{"formula": "CdCs3Cl5", "sg": "I4/mcm, No. 140", "xc": "r2SCAN+rVV10", "dE_g/dP [meV/GPa]": 52.7, "calculated band-gap deformation potential dE_g/d ln V [eV]": -0.82, "calculated dE_g^dir/d ln V [eV]": -0.82, "hydrostatic bulk modulus [GPa]": 15.6}
{"formula": "SrAu2SiSe4", "sg": "I222", "xc": "r2SCAN+rVV10", "dE_g/dP [meV/GPa]": -212, "calculated band-gap deformation potential dE_g/d ln V [eV]": 6.65, "calculated dE_g^dir/d ln V [eV]": 6.52, "hydrostatic bulk modulus [GPa]": 31.4}
{"formula": "Mg2TaPt3Sb3", "sg": "Cc", "xc": "r²SCAN", "dE_g/dP [meV/GPa]": 45.4, "calculated band-gap deformation potential dE_g/d ln V [eV]": -5.53, "calculated dE_g^dir/d ln V [eV]": -5.53, "hydrostatic bulk modulus [GPa]": 122}
{"formula": "K2RbCsOI2", "sg": "I4mm, No. 107", "xc": "r2SCAN+rVV10", "dE_g/dP [meV/GPa]": 102, "calculated band-gap deformation potential dE_g/d ln V [eV]": -1.60, "calculated dE_g^dir/d ln V [eV]": -1.60, "hydrostatic bulk modulus [GPa]": 15.7}
{"formula": "zinc oxysulfate", "sg": "Cmcm, No. 63", "xc": "r²SCAN", "dE_g/dP [meV/GPa]": 41.3, "calculated band-gap deformation potential dE_g/d ln V [eV]": -3.29, "calculated dE_g^dir/d ln V [eV]": -3.29, "hydrostatic bulk modulus [GPa]": 79.7}
{"formula": "SnCoF4", "sg": "P-1, No. 2", "xc": "r2SCAN+U", "dE_g/dP [meV/GPa]": -79.9, "calculated band-gap deformation potential dE_g/d ln V [eV]": 2.44, "calculated dE_g^dir/d ln V [eV]": 2.53, "logarithmic derivative of the magnetic moment with respect to volume": 0.04, "hydrostatic bulk modulus [GPa]": 30.6}
{"formula": "VNCl4", "sg": "P-1", "xc": "r2SCAN+U+rVV10", "dE_g/dP [meV/GPa]": -91.8, "calculated band-gap deformation potential dE_g/d ln V [eV]": 1.16, "calculated dE_g^dir/d ln V [eV]": 0.87, "hydrostatic bulk modulus [GPa]": 12.6}
{"formula": "Ti2Sr2SbAsOF2", "sg": "I4mm, No. 107", "xc": "r²SCAN", "dE_g/dP [meV/GPa]": 7.8, "calculated band-gap deformation potential dE_g/d ln V [eV]": -0.56, "calculated dE_g^dir/d ln V [eV]": -0.53, "logarithmic derivative of the magnetic moment with respect to volume": 1.16, "hydrostatic bulk modulus [GPa]": 71.5}
{"formula": "SnBa4Te5", "sg": "I4/mmm, No. 139", "xc": "r2SCAN+rVV10", "dE_g/dP [meV/GPa]": -27.3, "calculated band-gap deformation potential dE_g/d ln V [eV]": 0.93, "calculated dE_g^dir/d ln V [eV]": 0.93, "hydrostatic bulk modulus [GPa]": 33.9}
{"formula": "C12H8Cl2FeO4S8", "sg": "P-1, No. 2", "xc": "r2SCAN+rVV10", "dE_g/dP [meV/GPa]": 5.0, "calculated band-gap deformation potential dE_g/d ln V [eV]": -0.08, "calculated dE_g^dir/d ln V [eV]": -0.08, "logarithmic derivative of the magnetic moment with respect to volume": 0.02, "hydrostatic bulk modulus [GPa]": 15.2}
{"formula": "Au3Rb3Cl8", "sg": "C2/c, No. 15", "xc": "r2SCAN+rVV10", "dE_g/dP [meV/GPa]": -106, "calculated band-gap deformation potential dE_g/d ln V [eV]": 2.09, "calculated dE_g^dir/d ln V [eV]": 2.09, "hydrostatic bulk modulus [GPa]": 19.7}
{"formula": "ScAsO3", "sg": "R3m, No. 160", "xc": "r²SCAN", "dE_g/dP [meV/GPa]": -11.7, "calculated band-gap deformation potential dE_g/d ln V [eV]": 0.99, "calculated dE_g^dir/d ln V [eV]": -0.19, "hydrostatic bulk modulus [GPa]": 84.6}